Simulation summary

formula & symmetry & functional & average volume per atom [A^3/atom] \\
\hline
TiAlO3 (titanium aluminum oxide) & Pnma, no. 62 & PBEsol & 9.0 \\
LiCa2Y3S6 (lithium calcium yttrium sulfide) & C2/m, no. 12 & HSE06 & 21.3 \\